DFT results

At the r2SCAN on r2SCAN+rVV10 geometries level, a surface O atom (bonded to 3 Hf, and to Mo of the adsorbate; 1.1 Å below the adsorbate-free surface's top heavy atom) beside the adsorbed product of the step O-MoCl4* + H2O → O-MoCl3(OH)* + HCl (earlier: MoCl5 binds at O-H and loses Cl as HCl) on hydroxyl-covered monoclinic HfO2(-111) with OH densities of 2.3 nm⁻² (terminal) and 2.3 nm⁻² (bridging) (at a coverage of 0.76/nm²) (remark: the product may have lower forms) shows a Bader charge of O (ground state) of -1.29 e and a Bader charge of O (with the core hole, counting its charge) of -0.82 e. According to ωB97X-D3(BJ), the gas-phase oxidative addition Ir(EtCp) + CH3CH2I → Ir(C2H5)(EtCp)I has a Hirshfeld charge on the Ir in the product of 0.14 e. According to HSE06 on r2SCAN geometries, interstitial Pt in amorphous Al2O3 (averaged over cells with only the lowest-energy site of each counted) (remark: not checked against measurements; a learned potential made the glass) has a transition level above valence band (+3/+2) of 0.49 eV, a transition level above valence band (+2/0) of 2.43 eV and a transition level above valence band (0/-1) of 4.65 eV. According to r2SCAN+rVV10, zinc blende Al0.75Sc0.25N with Ca on 8.33% of the cation sites and Ti on 8.33% of the cation sites (stress-free, one quasi-random Al28Sc12Ti4Ca4N48 cell) (remark: not checked against measurements) has an energy relative to the wurtzite phase of 125.7 meV per formula unit. According to hybrid DFT (HSE06), a Ge vacancy near the SiO2/Si0.75Ge0.25(001) interface (Si0.75Ge0.25 strained to Si) (d_int = 6.1 Å in Si0.75Ge0.25 (interface #2), 1NN shell: 1 Ge, 3 Si) (remark: one site in one model) has a net spin moment (charge state +1) of 1 μB, a shortest distance across the vacancy, Si-Ge (charge state +1) of 3.02 Å and a largest Hirshfeld spin of one atom, on Si (charge state +1) of 0.46 μB. According to hybrid DFT (HSE06), an osmium substitutional on gallium in wurtzite GaN (charge 0, spin 1/2, about Cs symmetry, nucleus: N with 3 Ga at 1.92 to 1.96 Å and 1 Os at 2.05 Å, 2.05 Å from the atom with the most spin, mean of 2 alike) has a principal ¹⁴N hyperfine value (smallest in size) of 5.79 MHz, a principal ¹⁴N hyperfine value (middle in size) of 8.30 MHz, a principal ¹⁴N hyperfine value (largest in size) of 16.3 MHz and a core-polarization part of the isotropic ¹⁴N hyperfine coupling of -1.86 MHz. At the DFT (r2SCAN) level, a Hf atom (bonded to 5 O at 2.05 to 2.27 Å and 1 H at 2.22 Å; bonded to the added H; 2.0 Å into the orthorhombic Hf0.5Zr0.5O2 from the electrode's outer plane that the polarization points towards) at interstitial H (1.4 Å outside the electrode's outer plane that the polarization points towards) in a stack of orthorhombic Hf0.5Zr0.5O2 between W(001) electrodes (remark: one small model of the interface) shows a Bader charge of Hf (ground state) of 2.30 e and a gain of electrons on the atom with a core hole (in the bands within about 1 eV of the Fermi level) of 0.57. At the PBEsol ΔSCF on r2SCAN+rVV10 geometries level, a Ti atom (bonded to 4 F, and to 3 O of the surface) of intact adsorbed TiF4 on bare (0001) surface of α-Al2O3 (at a coverage of 0.73/nm²) (remark: not checked against measurements; partly dissociated, with a bond stretched by over 18%; less sure, as electrons probably drifted into a level that the hole pulls down; less sure for a transition metal in a compound) shows a core-level Ti 2p3/2 binding-energy shift (relative to Ti bonded to 4 F in gaseous TiF4) of -2.99 eV. According to LAK on r2SCAN geometries, an H on metal at an O vacancy holding two H (charge 0) in amorphous In-Ga-Zn oxide (In:Ga:Zn = 1:3:2) (remark: such values missed their lab check, which had only other elements; a learned potential made the glass; some sites aren't minima in HSE06; some sites include a lasting rearrangement of the glass) has a size of the quadrupole coupling C_Q of ²H (mean over 16 sites) of 0.074 MHz, a size of the quadrupole coupling C_Q of ²H (lowest of 16 sites) of 0.040 MHz, a size of the quadrupole coupling C_Q of ²H (highest of 16 sites) of 0.101 MHz and a scatter (1σ) of the size of the quadrupole coupling C_Q of ²H (over 16 sites) of 0.018 MHz. According to r2SCAN+rVV10//rev-vdW-DF2, NH2NH adsorbed on Ir(111) precovered with 3.1 acac per nm² (1.61 nm² cell, acac: acetylacetonate) (remark: the same calculation in rev-vdW-DF2 missed its lab check on clean surfaces; the layer rearranges into a higher form than its reference, and a lower one may exist; the layer has a lower arrangement that the search missed; the search may have missed a lower arrangement of the layer) has a formation energy (against NH3(g) and H2(g)) of 1.04 eV. According to rev-vdW-DF2 on r2SCAN+rVV10 geometries, the reaction Te-O + H2O → Te-OH + H-O of one molecule with one Te-O bond in amorphous-phase TeO2 (attack on Te bonded to 4 O, cleaving one typical 2.02 Å bond to O that bridges 2 Te at 119°) (remark: not checked against measurements; a learned potential made the glass) has an energy of the molecule beside the bond before it reacts (relative to the free gas and the empty glass) of 0.33 eV. According to LAK ΔSCF on r2SCAN geometries, an O atom (neighbours In at 2.03 Å (which has 5 O), In at 2.13 Å (5 O), In at 2.20 Å (6 O); 2.76 Å from the defect) at an O vacancy (charge +2; the missing O was bonded to 1 In and 1 Ga; nearest metals In at 2.3 Å, Zn at 2.9 Å, Ga at 3.1 Å, In at 3.2 Å and In at 3.3 Å) in a-InGaZnO4 cooled at a rate of 3 × 10¹² K/s (remark: not checked against measurements; a learned potential made the glass; includes a lasting rearrangement of the glass; without the cell's charged background, about 0.2 eV higher per unit of positive charge) has a core-level O 1s binding-energy shift (relative to its element's mean in the defect-free film) of -0.13 eV. According to r2SCAN on rescaled RPBE geometries, S bound to a monovacancy in Co (Fm-3m) (ferromagnetic phase, 12 Co in the first coordination shell of S) (remark: not checked against measurements; it has a very soft mode at the vacancy, so its vibrations are rough; this functional tends to overestimate metals' moments) has a binding energy of interstitial S to the vacancy (positive if they attract, with zero-point energy from RPBE) of 3.62 eV. According to ωB97M-V with measured sublimation enthalpies, the reaction 1/2 [Cu(iPr-amd)]2(g) + 1/2 [Al(N(CH3)2)3]2(g) → Cu(s) + Al(N(CH3)2)2(iPr-amd)(g) + CH3NCH2(g) + 1/2 H2(g) (iPr-amd: N,N'-diisopropylacetamidinate) (remark: this method missed its lab check) has a reaction enthalpy at 298 K of 0.47 eV. At the r2SCAN+rVV10 level, the band of the antisymmetric deformation of CH3 bonded to Ga (4 modes per cell) at the reacting site after the step O-SiMe3* + GaMe3 → O-GaMe2* + SiMe4 (earlier: SiMe3(NMe2) binds at O-H and loses NMe2 as HNMe2) on (101)-oriented alpha-cristobalite SiO2 with 4.9 Q3 Si-OH surface sites per nm² (in-plane cell area of 1.6 nm²) (remark: such values missed their lab check in r2SCAN+rVV10; the product may have lower forms) shows a harmonic wavenumber (intensity-weighted mean) of 1448 cm-1 and a harmonic wavenumber with D in place of H of 1046 cm-1. At the HSE06 on r2SCAN+rVV10 geometries level, wurtzite AlN alloyed with Mg and Ti at 8.33% and 8.33% of the cation sites, respectively ((0001) film, εxx = εyy = +3%, single SQS cell (Al40Mg4Ti4N48), lowest unconstrained switching pathway found, 48 f.u. switched) (remark: not checked against measurements) shows a switching barrier of 64.7 meV per formula unit. According to PBEsol ΔSCF on HSE06 geometries, an O atom (bonded to 1 H at 0.97 Å and 3 Al at 1.97 to 2.02 Å; bonded to the added H; 0.9 Å into the amorphous Al2O3 from the interface) at interstitial H (charge +1; 0.5 Å into the amorphous Al2O3 from the interface) in a stack of amorphous Al2O3 on (-201) β-Ga2O3 (remark: atoms' shifts narrowly missed their lab check; one small model of the interface; the glass has partly ordered; includes this model's interface dipole) has a core-level O 1s binding-energy shift (relative to the mean line inside the β-Ga2O3 without the defect) of 2.44 eV, an initial-state part of the O 1s shift (relative to the mean line inside the β-Ga2O3 without the defect) of 1.20 eV and a final-state (screening) part of the O 1s shift (relative to the mean line inside the β-Ga2O3 without the defect) of 1.24 eV. At the DFT (r2SCAN) level, a boron vacancy defect in hexagonal BN (spin-polarized, total moment 1 μB at charge state -2 and 0 μB at charge state -3, not the lowest-energy structure but a metastable one at charge state -2) (remark: an unsure charge correction; such values missed their lab check) shows a relaxation energy (charge -2, from the geometry of charge -3) of 1.20 eV and a relaxation energy (charge -3, from the geometry of charge -2) of 0.52 eV. At the DFT (r2SCAN) level, a Ga atom (bonded to 4 O; 3.60 Å from the defect) at an O vacancy holding two H (charge 0; as two H on metals; the missing O was bonded to 3 Ga; nearest metals Ga at 1.8 Å, Ga at 2.1 Å, Ga at 2.2 Å, Zn at 3.4 Å and Ga at 3.5 Å) in a-Ga-Zn-O (cation ratio Ga:Zn = 2:1) (remark: not checked against measurements; a learned potential made the glass; with the core hole its sign may differ) shows an initial-state Ga 1s binding-energy shift (relative to its element's mean in the defect-free film) of 0.21 eV and an initial-state Ga 1s binding-energy shift (relative to the same atom without the defect) of 0.06 eV. At the LAK on r2SCAN geometries level, an amorphous oxide with a metal composition of In:Ga:Zn = 2:1:3 (in the absence of defects) (remark: such values missed their lab check; a learned potential made the glass) shows a mean size of the quadrupole coupling C_Q of ⁶⁷Zn (highest of 7 quenched samples) of 23.5 MHz, a scatter (1σ) of the mean size of the quadrupole coupling C_Q of ⁶⁷Zn (over 7 quenched samples) of 1.6 MHz, a mean size of the quadrupole coupling C_Q of ⁷¹Ga (mean over 7 quenched samples) of 15.1 MHz, a mean size of the quadrupole coupling C_Q of ⁷¹Ga (lowest of 7 quenched samples) of 13.6 MHz, a mean size of the quadrupole coupling C_Q of ⁷¹Ga (highest of 7 quenched samples) of 16.8 MHz and a scatter (1σ) of the mean size of the quadrupole coupling C_Q of ⁷¹Ga (over 7 quenched samples) of 1.1 MHz. At the rev-vdW-DF2 level, Ge in place of one Ti atom 1.3 Å below the Si-terminated C49-TiSi2(021) surface (axes a < c < b, Ge relaxes off the site) (remark: this method missed its lab check on pure metals; the real surface would probably be partly covered by its own adatoms; a host atom moved far off its site) shows a substitution energy (Ge taken from solid Ge, Ti returned to solid Ti) of 2.55 eV. At the r2SCAN on HSE06 geometries level, an aluminum substitutional on yttrium in C-type Y2O3 (charge +1, spin 1/2, on the Y site with 6 O at a mean 2.28 Å, about C1 symmetry, nucleus: O with 1 Al at 1.87 Å and 3 Y at 2.39 to 2.57 Å, 2.77 Å from the atom with the most spin) shows a quadrupole coupling eQVzz/h of ¹⁷O of -2.14 MHz and a net spin on the atom (in its Voronoi cell) of 0.112 electrons. At the HSE06 on r2SCAN+rVV10 geometries level, a free-standing (001) film of 6 cation layers cut from polar orthorhombic (Pca21) ZrO2 (polar axis c, with 2 NH3 taken up on each face per 27 Å² cell, faces named by its polarization as cut) (remark: not checked against measurements; the film left that phase as it relaxed, and what it became depends on the search; sensitive to the arrangement of H; the k-mesh can miss a band edge) shows an ionisation energy (polarization's positive face) of 5.04 eV and an ionisation energy (polarization's negative face) of 5.03 eV. At the optB86b-vdW level, a bilayer of HfSSe (Se-Hf-S from the bottom) on SnS2 in AbC BcA stacking (sites lettered from the bottom, anions in capitals, strained to a common lattice) (remark: not checked against measurements) shows a computed band gap of 0.51 eV.